formula; symmetry; system; functional; cell parameter a [Å]; cell parameter along the c axis [Å]; ⟨dNN⟩ (dopant site, 12-fold coordination) [Å]; relative change in mean atomic volume [%]
tetragonal Ca1 Pd2 Zn2; P4/mbm; substitutional Ag on the Pd site, 1 of 12 replaced; r2SCAN; 7.510; 2.964; 2.914; 0.808